DFT results

At the transition-state theory on optB88-vdW//r2SCAN+rVV10 level, the reaction MoO2Cl2 → MoO2Cl* + Cl* at a full inhibitor layer of benzotriazole (bound by benzotriazole → C6H5N3*; 2.0 per nm²), less one molecule per cell, on clean Mo(110) surface (10 Pa gas pressure, 1.54 nm² cell) (remark: not checked against measurements; an upper limit; with estimated vibrations) shows a log10 of the reaction probability per impingement at T = 400 °C of 0.0.
At the r2SCAN+rVV10 level, 1.8 HF per nm² adsorbed on hydroxylated wurtzite ZnO(0001) with 5.6 bridging OH per nm² (1.08 nm² supercell) (remark: a rebuilt layer, which a real surface needn't reach; from a provisional projection; the polar slab has an unscreened field) shows a mean ICOHP for F-Zn pairs where the added F binds to 1 Zn of -1.61 eV and a ⟨ICOBI⟩(F–Zn), added F, CN_Zn = 1 of 0.18.
According to RPBE//rev-vdW-DF2, the reaction C2H5* → CH3CH* + H* on Ru/Si-terminated CsCl-type RuSi(110) has an activation energy from the adsorbed reactant of 1.05 eV.
According to LAK on r2SCAN geometries, a Ga atom (bonded to 5 O; 3.97 Å from the defect) at an O vacancy holding two H (charge 0; as two H on metals; the missing O was bonded to 1 In and 2 Ga; nearest metals Ga at 2.1 Å, Ga at 2.4 Å, In at 2.5 Å, Ga at 2.9 Å and Ga at 3.3 Å) in amorphous In-Ga-Zn-O (In:Ga:Zn = 1:4:1) (remark: such values missed their lab check; a learned potential made the glass) has a gallium-71 quadrupolar coupling C_Q of -10.5 MHz.
At the ωB97M-V//ωB97X-D3(BJ) level, the reaction IrH$_{2}$Cl$_{2}$⁺(g) → IrH$_{2}$Cl(g) + Cl⁺(g) (remark: not checked against measurements) shows an E$_{diss}$ at 0 K of 6.92 eV.
According to r2SCAN, a Zn atom (bonded to 4 O at 1.90 to 2.10 Å) in amorphous InGaZnO4 of low density (4.75 g/cm³) (defect-free, quenched sample 1) (remark: such values missed their lab check; a learned potential made the glass) has a nuclear quadrupole coupling constant C_Q of ⁶⁷Zn of 26.8 MHz and a η (EFG) of 0.65.
At the transition-state theory on ωB97M-V//r2SCAN+rVV10 level, HfCl4 adsorbed on a full inhibitor layer of butylphosphonic acid (bound by BuPO3H2 + OH* → PC4H10O3* + H2O; 5.4 per nm²) on amorphous Al$_{2}$O$_{3}$ surface bearing 7.2 OH groups per nm² (10 Pa gas pressure, 1.11 nm² cell) (remark: not checked against measurements; one patch of a glass that a learned potential made; the reference layer relaxed to a lower form; the slab has a lower form; with estimated vibrations) shows a log10 of the equilibrium fractional coverage of the molecular (non-dissociated) precursor state at 250 °C, ignoring its reactions of -9.0.
According to RPBE-D3//r2SCAN+rVV10, XeF$_{2}$ on Si$_{0.5}$Ge$_{0.5}$(100) with mixed Si–Ge dimers, OH on the Si end and H on the Ge end, on alternate sides of the row (associative (non-dissociative) adsorption at 0.82 nm⁻²) (remark: not checked against measurements; one random arrangement of the alloy; at best metastable, as a reacted form is lower in r2SCAN+rVV10) has an adsorbate binding energy E$_{b}$ (more negative = stronger binding) of -0.30 eV.
According to ωB97M-V/C-PCM//B3LYP-D4, aqueous Si–N bond cleavage in Si(NHSiH$_{3}$)$_{3}$-NH$_{2}$ (Si3N4 cluster model) by H2O with the assistance of H$_{2}$SO$_{4}$ (associative route in 1 M pre-associated etchant with 3 extra explicit solvent waters) (remark: this method missed its lab check) has a complexation free energy at 25 °C (reactant complex minus separated reactants) of -32.1 kJ mol⁻¹, a relative Gibbs energy of TS1 (Si-O formation, 25 °C, separated reactants taken as zero) of 8.7 kJ mol⁻¹, a Gibbs free energy at 25 °C of adduct intermediate Int1 referenced to the infinitely separated reactants of -2.1 kJ mol⁻¹, a relative Gibbs energy of TS2 (hydrogen transfer, 25 °C, separated reactants as zero) of 7.8 kJ mol⁻¹, a ΔG(IM2) relative to isolated reactants (adduct, T = 25 °C) of 3.3 kJ mol⁻¹ and a relative Gibbs energy of intermediate 3 (adduct, 25 °C, separated reactants = 0) of -47.9 kJ mol⁻¹.
According to HSE06, the complex formed by the Ga vacancy and O replacing P in zinc-blende gallium(III) phosphide (ground-state configuration in each charge state) (remark: not checked against measurements) has a CTL (-1/-2) referenced to the valence band edge, cell volume changed hydrostatically by -1.5% of 0.822 eV, a CTL (-1/-2) referenced to the valence band edge, cell volume changed hydrostatically by +1.5% of 0.855 eV, an ε(-1/-2) − E$_{VBM}$ at +2% (001) biaxial strain, lowest-energy orientation of 0.775 eV, a defect level E(-1/-2) − E$_{v}$ in the most stable orientation, uniaxially stressed along [110] to -1% strain of 0.811 eV and a defect level E(-1/-2) − E$_{v}$ in the most stable orientation, uniaxially stressed along [110] to +1% strain of 0.824 eV.
At the r2SCAN-D4/SMD//B3LYP-D4 level, the aqueous cleavage of the Ge-Si bond of Ge(SiH3)(OH)2-SiH3 (a cluster model of SiGe) by F⁻ (1 further explicit water, etchant at 1 mol/L, associative path) (remark: this method missed its lab check; with so few waters the separated reactants lie too high, so the etchant seems too reactive) shows a complexation free energy at 25 °C (reactant complex minus separated reactants) of -12.7 kJ mol⁻¹, a relative Gibbs energy of TS1 (Ge-F formation, 25 °C, separated reactants taken as zero) of 4.3 kJ mol⁻¹, a Gibbs free energy at 25 °C of adduct intermediate Int1 referenced to the infinitely separated reactants of -7.4 kJ mol⁻¹, a Gibbs free energy of TS2 (Ge–Si bond cleavage) relative to the separated reactants at 25 °C of 75.2 kJ mol⁻¹, a Gibbs energy of the 2nd intermediate with respect to the infinitely separated reactants at 25 °C (bond ruptured, new group attached to the centre) of 71.4 kJ mol⁻¹ and a Gibbs energy ΔG of transition state 3 (hydrogen transfer step) with respect to infinitely separated reactants at 25 °C of 70.8 kJ mol⁻¹.
At the PBEsol ΔSCF on r2SCAN+rVV10 geometries level, a surface Al atom (bonded to 6 Ni and 4 Al, and to N of the adsorbate; level with the adsorbate-free surface's top heavy atom; one of 2 alike) beside adsorbed atomic N on clean NiAl(110) slab (at a coverage of 1.08/nm²) (remark: its lab check passed, but had no case like this; a bond of the surface opens) shows an Al 2p3/2 binding energy shift relative to the substrate peak of 0.48 eV.
At the PBEsol level, B-doped wurtzite GaN with B on 8.33% of cation sites ((0001) monodomain film, in-plane biaxial strain 0%, a single quasi-random Ga$_{44}$B$_{4}$N$_{48}$ configuration) (remark: the same calculation in r2SCAN+rVV10 missed its lab check) shows a piezoelectric modulus d$_{33}$,f of a laterally clamped film along the surface normal of 1.55 pm/V.
According to PBEsol ΔSCF on r2SCAN+rVV10 geometries, a surface W atom (bonded to 10 W, and to O of the adsorbate; 0.1 Å above the adsorbate-free surface's top heavy atom; one of 2 alike) beside intact adsorbed hexafluoroacetylacetone (enol) on clean W(110) surface (at a coverage of 0.88/nm²) (remark: its lab check passed, but had no case like this) has a W 4f7/2 binding energy (referenced to the Fermi level, calibrated to one measured line) of 31.40 eV and a W 4f7/2 binding energy shift relative to the substrate peak of 0.01 eV.
According to RPBE//r2SCAN+rVV10, the reaction H(g) + Cl* → HCl(g) (abstraction by a radical) at a surface C atom on otherwise H-covered diamond(111) (a neighbouring C bears H, 0.88 nm² cell) (remark: not checked against measurements) has an energy of adsorption before reaction, with negative values for bound states of 0.04 eV, a net reaction energy including product desorption, from separated reactants to separated products of -1.34 eV, a reaction energy excluding product desorption (separated reactants to adsorbed products) of -1.25 eV and a product desorption energy of -0.09 eV.
According to transition-state theory with Eckart tunneling on r2SCAN-D4//ωB97X-D3(BJ), the gas-phase reaction AlH(CH$_{3}$)$_{2}$ + HI → AlH(CH$_{3}$)I + CH$_{4}$ (remark: the same calculation in ωB97M-V missed its lab check on rates) has a log₁₀[k$_{∞}$(100 °C)/(cm³ molec⁻¹ s⁻¹)] of -11.8, a log₁₀[k$_{∞}$(200 °C)/(cm³ molec⁻¹ s⁻¹)] of -12.0, a log₁₀[k$_{∞}$(300 °C)/(cm³ molec⁻¹ s⁻¹)] of -12.1 and a log₁₀[k$_{∞}$(400 °C)/(cm³ molec⁻¹ s⁻¹)] of -12.1.
According to rev-vdW-DF2, the band of the scissor of NH2 bonded to Si (3 modes per cell) at the reacting site after the step N-H* + Hf(MeCp)2Me(OMe) → N-Hf(MeCp)2(OMe)* + CH4 on (0001) surface of β-Si$_{3}$N$_{4}$ bearing 6.0 NH$_{2}$ and 6.0 NH per square nanometer (1.5 nm² surface cell) (remark: such values missed their lab check in r2SCAN+rVV10; the product may have lower forms) has an ω$_{harm}$ (intensity-weighted mean) of 1474 cm^-1.
According to PBEsol, Si substituting for Co at the coincidence interface of Si-terminated CoSi2(111) with bcc Ta(110) (one antisite atom in 1.22 nm², cells matched 5:8 at the surfaces, in-plane twist 24.7°, Ta strains 0.5% and -1.5%) (remark: the same calculation in r2SCAN missed its lab check; an idealized interface, with no sites tried inside the Ta; the conductor would break within itself first) has a Rice–Wang work-of-separation change per antisite atom with the antisite on the Ta fracture surface, negative if embrittling of -0.51 eV.
At the r2SCAN+rVV10 level, La-substituted ZrO$_{2}$ in the tetragonal P42/nmc structure (6.25% of cation sites, filled layer by layer in adjacent planes normal to the polar phase's c axis) with charge-balancing vacancies on 1.56% of the O sublattice (Zr$_{30}$La$_{2}$O$_{63}$ supercell, zero stress) (remark: this method missed its lab check) shows a total energy relative to the ferroelectric orthorhombic phase (Pca21) of -1.7 meV per formula unit.
At the rev-vdW-DF2 level, B–O bond cleavage in adsorbed BO on Ru(10$\bar{1}$5), leaving B* and O* (remark: not checked against measurements) shows a reaction energy with each species adsorbed separately of 0.47 eV.
According to HISS, O vacancy near the amorphous HfO$_{2}$/amorphous In$_{2}$O$_{3}$ interface (2.0 Å into the amorphous HfO2 from interface 1, total charge +2, reaction: H in the O vacancy + H on a nearby anion → the vacancy + H2) (remark: one path at one site in one model; the H2 is bound to the site; the end is hardly a minimum; not checked against measurements) has an E$_{a}$,rev of 0.03 eV and a ΔE = E$_{final}$ − E$_{initial}$ of 1.11 eV.
According to HSE06, the Hf vacancy in HZO in Pc, No. 7 (alloy with ordered site occupancies, energetically preferred defect structure taken separately for each charge) (remark: not checked against measurements) has a trace of the relaxation volume tensor for q = -4, E$_{F}$ at the VBM of 10.9 Å^3, a relaxation volume (charge state -4, electron reservoir at the CBM) of 3.9 Å^3, a dΔE_f/dε for (001) in-plane biaxial strain (positive in tension), q = -4, ε$_{F}$ = 0 at the VBM of -144 meV/% and a linear coefficient of E$_{f}$(ε) for uniaxial stress in the [100] direction, ε > 0 in tension, charge state -4, ε$_{F}$ at the VBM of 35 meV/%.
At the ωB97M-V//r2SCAN+rVV10 level, the ligand transfer F* + Hacac → acac* + HF, which hands acac to a top In atom (originally bonded to 6 F) on InF3(01-12) (1.17 nm² cell) (remark: not checked against measurements) shows an energy of adsorption before the reaction step (negative if bound) of -1.19 eV, an E(adsorbed products) − E(separated reactants) of -0.76 eV and a ΔE (separated reactants → separated products, most stable surface structure found) of -0.48 eV.
At the r2SCAN+rVV10 level, the reaction Si-O + H2O → Si-OH + H-O of one molecule with one Si-O bond in amorphous organosilicate dielectric (SiCOH) averaging 0.67 methyl groups per silicon atom (simulated as Si$_{27}$C$_{18}$O$_{45}$H$_{54}$) (at one 1.64 Å bond picked for a low product, with the attacked Si bonded to 3 O and 1 C, and the leaving O to 2 Si at an angle of 140° to the bond, in the product) (remark: the glass is a bond-switching model) shows a r(Si_attacked–O_leaving) of 3.68 Å, a separation between the Si under attack and the incoming molecule's O of 1.65 Å, an O–H distance (O from the molecule, H the transferred atom) of 1.76 Å and a leaving O–transferred H separation of 0.98 Å.
At the rev-vdW-DF2 level, a vertical stack of 4 MoS$_{2}$ monolayers in the order AbA/CaC/AcA/CbC (stacking written from the bottom layer up, anion sites capitalized) (remark: not checked against measurements) shows a valence band edge referenced to the upper vacuum level of -5.607 eV and a conduction band edge E$_{c}$ relative to the vacuum level on the upper side of -4.622 eV.
At the r2SCAN+rVV10 level, a top Hf atom (originally bonded to 5 F and 1 O) carrying 2 hfac (the surface has 2 F fewer) on F-covered amorphous HfO$_{2}$ (6.7 F atoms/nm²) (1.19 nm² supercell) (remark: crowded by its periodic images; one patch of a glass that a learned potential made; the surface is metastable, as it has a lower form) shows a Bader partial charge on the hafnium atom of 2.84 e, a Q$_{Bader}$(ligands, total) of -1.54 e, a Δz of the Hf atom (positive outward) of 0.19 Å, a minimum bond length of the Hf atom to the surface of 1.94 Å and a number of bonds anchoring the hafnium atom to the surface that remain of 5.
According to ωB97M-V//ωB97X-D3(BJ), the vapor-phase ligand metathesis of RhCl(CO)$_{2}$ with Zn(C$_{2}$H$_{5}$)$_{2}$ giving Rh(C$_{2}$H$_{5}$)(CO)$_{2}$ and Zn(C$_{2}$H$_{5}$)Cl (remark: not checked against measurements) has a heat of reaction ΔH at 298 K of -90.3 kJ mol⁻¹, a Gibbs free energy of reaction at 100 °C and 1 bar of -82.8 kJ mol⁻¹, a Gibbs free energy of reaction at 200 °C and 1 bar of -81.0 kJ mol⁻¹, a Gibbs free energy of reaction at 300 °C and 1 bar of -79.4 kJ mol⁻¹ and a Gibbs free energy of reaction at 400 °C and 1 bar of -77.8 kJ mol⁻¹.
According to r2SCAN+rVV10//rev-vdW-DF2, the reaction Al(N(CH3)2)2(Cp)* → Al(N(CH3)2)(Cp)* + N(CH3)2* on Al-terminated γ-TiAl(110) (remark: the same calculation in rev-vdW-DF2 missed its lab check; the slab's lower magnetic state isn't used) has an activation energy from the adsorbed reactant of 0.45 eV and an E$_{a}$,app (from the gas-phase reactant) of -2.33 eV.
At the PBEsol on HSE06 geometries level, the model's 4 O atoms bonded to three Hf and one Zn in the amorphous HfO2 in a stack of amorphous In$_{3}$GaZn$_{2}$O$_{8}$ capped with amorphous HfO$_{2}$ (remark: atoms' shifts narrowly missed their lab check; one small model of the interface; includes this model's interface dipole) shows a mean initial-state O 1s BE shift vs. the mean line inside the a-In$_{3}$GaZn$_{2}$O$_{8}$ of -0.16 eV, a minimum initial-state O 1s core-level shift relative to the mean line inside the amorphous In$_{3}$GaZn$_{2}$O$_{8}$ of -0.28 eV and an O 1s ΔBE_max (initial state, vs. a-In$_{3}$GaZn$_{2}$O$_{8}$ interior mean) of -0.01 eV.
According to harmonic transition-state theory on r2SCAN+rVV10//rev-vdW-DF2, *CF$_{4}$ → *CF$_{3}$ + *F over Rh(111) (remark: the same calculation in rev-vdW-DF2 missed its lab check on barriers; the energy of spin polarization is rev-vdW-DF2's; may be too high, as its change with spin is borrowed; the slab's lower magnetic state isn't used) has a log10 k$_{f}$(200 °C) in s⁻¹ of -10.0, a log10 k$_{f}$(300 °C) in s⁻¹ of -5.9, a log10 k$_{f}$(400 °C) in s⁻¹ of -2.9, a log10 of the reverse rate coefficient in s⁻¹ per surface site at 300 °C, for unit coverages of the reacting species of -9.2 and a common logarithm of the reaction probability per molecule striking the surface from the gas at 300 °C of -18.5.
According to HISS, an unsaturated bond on a Si atom bonded to three other Si atoms, close to the interface of Al$_{2}$O$_{3}$ on Si(001) (0.9 Å into the Si from interface 1, the upper (001) face of Si against Al2O3, total charge +1, reaction: Si-H + H on an anion → bare Si + H2) (remark: one path at one site in one model; the end was held apart, and is no minimum; the same calculation in HSE06 missed its lab check) has an energy of the reaction end point, taking the isolated charge-neutral dangling bond plus H$_{2}$(g) plus a hole at the silicon VBM as zero of 0.13 eV.
At the rev-vdW-DF2 level, adsorbed CH$_{3}$C(O)N on Ni(111) shows a Bader net charge Q$_{ads}$ of -0.81 e, a work function shift on adsorption at 1 adsorbate per 0.85 nm² of -0.65 eV and an upper end of the adsorbate's harmonic vibrational spectrum of 3065 cm^-1.